DFT results

With GGA-PBEsol, we obtain for Ir₂Te [P6₃/mmc, hexagonal] a lowest optical phonon at the zone centre (negative if imaginary) of 61.88 cm⁻¹.